According to r²SCAN, orthorhombic BaAsF5 in Pbcm, orthorhombic has a bulk modulus of 26 GPa.
According to r²SCAN, trigonal Sn2NbZr3C2 in P3m1, trigonal has a bulk modulus of 143 GPa.
At the r²SCAN level, hexagonal Ag2NiMg6 in P-62m, hexagonal shows a bulk modulus of 59 GPa.
According to r²SCAN+U, Zn2Cr2O7 in Cm has a bulk modulus of 110 GPa.
At the r²SCAN level, hexagonal Al2Ti6Ge in P-62m, hexagonal shows a bulk modulus of 121 GPa.
At the r²SCAN level, Sc2Ti2O5S2 in I4/mmm shows a bulk modulus of 156 GPa.
At the r²SCAN level, tetragonal Ru2TaMg in P4/mmm, tetragonal shows a bulk modulus of 183 GPa.
At the r²SCAN+rVV10 level, monoclinic PtBa6P in C2/m, monoclinic shows a bulk modulus of 12 GPa.